Computed values

formula, case, method, result
substitutional Mn (Si site) at the (110) twin boundary of NiSi in the MnP structure, 1.47 solute atoms per nm², r2SCAN, shortest Mn-Si contact 2.45 Å; shortest Mn-Ni contact 2.46 Å; Bader partial charge on the Mn solute 0.72 e; expansion normal to the boundary relative to the clean boundary 0.00 Å; magnetic moment of the Mn solute 3.70 μ_B
manganese on the Co sublattice at the Σ11 (113)[1-10] symmetric tilt grain boundary in fluorite CoSi2, 2.13 solute atoms per nm², r2SCAN, shortest Mn-Si contact 2.32 Å; shortest Mn-Co contact 2.63 Å; expansion normal to the boundary relative to the clean boundary 0.02 Å